Simulation summary

When a pair of substitutional cobalt atoms on the Cu sublattice of cubic Cu (Fm-3m) (108-site cell, d = 3.58 Å (sites 3.57 Å apart), 4 host neighbours in common, FM-aligned moments) is calculated with RPBE on rescaled r²SCAN geometries (remark: the same calculation in r2SCAN missed its lab check on indium's pairs in Cu and Ag), the binding energy (positive if they attract) is 0.025 eV.
We ran RPBE on rescaled r²SCAN geometries on a pair of substitutional Al and Ti atoms on the Ru sublattice of hexagonal Ru (P63/mmc) (cell with 96 lattice sites, actual separation 4.23 Å, nominal site separation 4.27 Å, 3 mutual host neighbours) (remark: the same calculation in r2SCAN missed its lab check on indium's pairs in Cu and Ag) and found that its binding energy (positive if they attract) is -0.309 eV.